DFT results

Task: estimate the r²SCAN result for monoclinic K4TlCs3S4 (Pm).
Answer: average distance from Cs to its 13 nearest neighbors 3.836 Å and average distance from Tl to its 13 nearest neighbors 3.795 Å